orthorhombic Ni3PdCo (Imm2) was studied in PBEsol, where its net spin moment equals 0.80 μ_B/atom.